## hydroxylated m-HfO2(-111) slab, 2.3 OH nm⁻² terminal and 2.3 OH nm⁻² bridging, recoil ejection of O from the surface, O atom 1.75 Å below the topmost atom, with 3 O-Hf bonds to the surface, recoil along the outward surface normal, 1.31 nm² cell, 0 K
HSE06 on r2SCAN geometries results
remark: not checked against measurements
frozen-atom removal energy (to take neutral O far away with every atom frozen): 9.33 eV

## hydrogen-terminated silicon (110) surface (one H per topmost atom) after uptake of 3.2 HCl per square nanometer, recoil ejection of SiHCl2 from the surface, entire SiHCl2 fragment knocked perpendicularly away from the surface, initially held by 1 Si–Si bond with its Si atom 1.43 Å lower than the highest atom, lateral cell area 1.25 nm², 0 K
r2SCAN results
remark: this method missed its lab check on differences between elements' cohesive energies
frozen-atom removal energy (to take neutral SiHCl2 far away with every atom frozen): 2.88 eV